crystal, space group, system, theory, remark, result
amorphous InGaZnO_x (In/Ga/Zn molar ratio 2/2/1), -, "O atom (of a hydroxyl; neighbours Zn at 2.02 Å (which has 4 O), In at 2.12 Å (5 O); H at 0.978 Å; 0.98 Å from the defect) at interstitial H (charge +1; as a hydroxyl; nearest metals Zn at 2.4 Å, In at 2.4 Å, Zn at 2.6 Å, Ga at 2.7 Å and Zn at 2.9 Å), spectral broadening 1 eV, measured ZnO peak used as the energy calibration standard", r2SCAN with a full core hole, not checked against measurements; a learned potential made the glass, cross section at the 1st of 2 maxima in the O K-edge NEXAFS spectrum 1.28 Mb; cross section at the 2nd of 2 maxima in the O K-edge NEXAFS 0.45 Mb
CuAl2, I4/mcm, "free-standing 1.1 nm thick (100) film, 11 atomic layers, both faces Al-terminated and cut 1.09 Å above the next Al layer, with 3.5 H atoms/nm² adsorbed in an ordered layer on the top face, 300 K, current along [010]", r2SCAN, not checked against measurements; partly reconstructed from the ideal cut, Sharvin conductance per unit width 9.82 G₀/nm; ballistic Landauer conductance per cross-sectional area G/A 0.693 ×10¹⁵ S/m²; ratio of ballistic conductance per cross-sectional area to that of the bulk 0.746; (σ/τ)/(σ/τ)_bulk at equal constant τ 0.559; ballistic conductance relative to the clean film along the same crystal direction 0.844
amorphous Si3N4 surface bearing 4.3 F nm⁻² and 4.3 NH nm⁻², -, "Cl atom (bonded to B; one of 3 alike) of intact adsorbed BCl3, adsorption density 0.86 nm⁻²", r2SCAN ΔSCF on r2SCAN+rVV10 geometries, "not checked against measurements; one small patch, and a learned potential made the glass; the surface is metastable, as it has a lower form", "Cl 2p3/2 binding energy minus that of Cl bonded to B in gaseous BCl3 -3.25 eV; initial-state contribution to the Cl 2p3/2 core-level shift relative to Cl bonded to B in gas-phase BCl3 -1.98 eV; Cl 2p3/2 BE shift due to final-state effects, referenced to Cl bound to B in BCl3 vapor -1.27 eV"
interstitial H in amorphous Ga-Zn oxide (Ga:Zn = 1:2), -, 156-atom sample no. 3, HISS + transition-state theory with r2SCAN prefactors, "a learned potential made the glass; the activation energy is too high, to judge by measurements", "E_a of defect diffusion in charge state +1, 100–400 °C 1.55 eV; log10 of the pre-exponential factor of the diffusion coefficient in cm²/s, q = +1, from 100 to 400 °C -0.8"
amorphous InGaZnO_x (In/Ga/Zn molar ratio 1/1/2), -, "17 O atoms (those within 4 Å of the defect) at an O vacancy with one H 3.4 Å away (charge -1; as H on metal; the missing O was bonded to 1 Ga and 3 Zn; the metals nearest to the vacant site are Zn at 1.5 Å, Ga at 1.6 Å, Zn at 2.8 Å, Zn at 3.3 Å and Zn at 3.4 Å)", r2SCAN, "not checked against measurements; a learned potential made the glass; metals trap two of the electrons, and in HSE06 such forms are almost never as stable as charge +1; without the cell's charged background, about 0.2 eV higher per unit of positive charge", initial-state contribution to the mean oxygen 1s binding-energy shift from the same atoms in the absence of the defect 0.00 eV
gas-phase ion-pair formation e⁻ + WOCl4·C4H8O → WOCl4⁻ + C4H8O⁺ + e⁻, -, thf: tetrahydrofuran, r2SCAN-D4//ωB97X-D3(BJ), not checked against measurements, thermodynamic threshold energy at 0 K 6.39 eV
Zn diffusion along the coincidence interface of Ir(111) with Ti-terminated TiN(111), -, "matched at 16:13 surface cells, rotated by 13.9°, TiN strained by 0.8% and 0.8%", r2SCAN, this method missed its lab check; an idealized interface, "relative energy of substitutional Zn, referenced to the most stable Zn state there 0.00 eV"
reaction Rh(C2H4)2(acac)* → Rh(C2H4)2* + acac* on Rh(211) precovered with 7.3 CO per nm², -, "1.78 nm² cell, acac: acetylacetonate", r2SCAN+rVV10//rev-vdW-DF2, "the same calculation in rev-vdW-DF2 missed its lab check on clean surfaces' barriers; the barrier may be far too high, as the path may not begin at the reactant's lowest pose; a lower path may have been missed; the slab's lower magnetic state isn't used", energy barrier for the surface reaction from the adsorbed initial state 0.59 eV; transition-state energy relative to the gas-phase reactant -1.52 eV
"As dangling bond backed by one each of As, Ga and In, with a SH group added, near the interface of Al2O3 on As-terminated In0.5Ga0.5As(001)", -, "in the In0.5Ga0.5As, 0.9 Å away from interface 1 with Al2O3, top (001) face, arsenic termination", HISS, "one site in one model; the site was built around H, so may be tight; a lower structure may be missing; the passivant also bonds to other atoms; not checked against measurements", "SH binding energy vs. the free radical, positive when bound, E_F at In0.5Ga0.5As mid-gap 2.15 eV; SH dissociation energy to the free SH radical, Fermi level at the conduction-band edge of In0.5Ga0.5As 1.73 eV"
"shorted metal/Al0.67Sc0.33N/metal structure ((0001)-oriented wurtzite film, Ru(0001) electrodes)", -, "8 cation planes thick, ordered alloy with zigzag chains of the rarer cation, hcp Ru strained to fit the film, abrupt single-domain model, with 1 N added for each outermost cation at its top interface, polarized toward the top interface, planes counted from the interface that the polarization points away from", r2SCAN+rVV10, not checked against measurements, mean net Bader charge on the cations of cation layer 1 2.20 e; mean net Bader charge on the cations of cation layer 2 2.23 e; mean net Bader charge on the cations of cation layer 3 2.23 e; mean net Bader charge on the cations of cation layer 4 2.23 e; mean net Bader charge on the cations of cation layer 5 2.23 e; mean net Bader charge on the cations of cation layer 6 2.23 e
O interstitial in amorphous InGaZnO4 (cooling rate 3 K/ps), -, "averaged across sites, E_F at the CBM, relative to half the O2 energy", HSE06, "a learned potential made the glass; not checked against measurements, and a related check on crystals missed", "defect formation energy, q = -2 -0.99 eV"
"bare tetragonal W2N(001), of the β-Mo2N type", -, "ordered monolayer of the carboxylic acid C5H10O2 (R-COOH → RCOO* + ½ H2, R = butyl)", BEEF-vdW on rev-vdW-DF2 geometries, "not checked against measurements; the uncoated surface has a lower, rebuilt form; a small difference, which magnifies errors", differential reaction energy per molecule from 3.64 to 5.46 molecules/nm² (negative = favorable) -2.6 eV
SiC (silicon carbide), "P6_3mc, hexagonal", "substitutional P on the C site at the Si core of the vacancy Frank partial, 4H polytype, b = 1/4[0001], ξ along ⟨11-20⟩, faulted (0001) plane, lowest-energy core among those searched, 12.3 Å line length per defect", dielectric-dependent r2SCAN hybrid on r2SCAN geometries, the same calculation in r2SCAN missed its lab check in Si, "dislocation binding energy of the defect with charge +1, positive if attractive 2.24 eV"
amorphous Ga-Zn mixed oxide with a molar Ga-to-Zn ratio of 5:1, -, "Ga atom (neighbours O at 1.87, 1.93, 1.98 and 2.10 Å; H at 1.54 Å; nearest metal Ga at 2.89 Å; 1.54 Å from the defect) at an O vacancy holding one H (charge -1; as H on metal; the missing O was bonded to 3 Ga; nearest metals Ga at 1.6 Å, Ga at 1.7 Å, Ga at 2.2 Å, Ga at 3.2 Å and Ga at 3.3 Å)", HSE06 ΔSCF on r2SCAN geometries, "not checked against measurements; a learned potential made the glass; metals trap two of the electrons; without the cell's charged background, about 0.2 eV higher per unit of positive charge", XPS chemical shift ΔE_b of the Ga 2p level relative to its mean in the defect-free film -0.17 eV
single Ta_N substitutional defect in the first atomic layer of TiN(100), -, optimized geometry has Ta off its nominal site, r2SCAN+rVV10 on rescaled rev-vdW-DF2 geometries, the same calculation in rev-vdW-DF2 missed its lab check on pure metals, "substitution energy of Ta for N, Ta from solid Ta, N returned to gaseous NH3 minus 3/2 H2 6.01 eV; solute segregation energy (zero at the corresponding site 4.3 Å deep, negative where this site is more stable) -5.95 eV"
silylation channel of the gas-phase WOF4 + SiHCl3 reaction leading to WO(SiCl3)F3 + HF, -, -, ωB97M-V//ωB97X-D3(BJ) (ωB97X-V for some structures), -, κ_Eck at 100 °C for the highest-lying TS 2.6; κ_Eck at 200 °C for the highest-lying TS 1.8; κ_Eck at 300 °C for the highest-lying TS 1.5; κ_Eck at 400 °C for the highest-lying TS 1.3